{"compound": "Ni2SiTa3", "space_group": "Fd-3m", "method": "DFT (PBE)", "unit-cell edge length a [Å]": 11.18}
{"compound": "Ba2TiSnO6", "space_group": "Fm-3m", "system": "+2.4% biaxial strain in the (001) plane, other dimensions held", "method": "DFT (PBEsol)", "lowest optical-branch frequency at the BZ center (negative for an imaginary mode) [1/cm]": 104.3, "average high-frequency dielectric constant": 5.428, "zero-frequency electronic refractive index (directional average)": 2.330, "refractive index difference ne − no": 0.001}